{"formula": "CH2OH adsorbed on Ru(0001) precovered with 2,3-dimethylbutadiene at 1.3 molecules per nm²", "case": "1.59 nm² cell, dmbd: 2,3-dimethylbutadiene", "xc": "rev-vdW-DF2", "shortest bond from adsorbate C to surface Ru [Å]": 2.13, "shortest bond from adsorbate O to surface Ru [Å]": 2.23, "C-H bond length within the adsorbate [Å]": 1.10, "C-O bond length within the adsorbate [Å]": 1.49, "O-H bond length within the adsorbate [Å]": 0.98}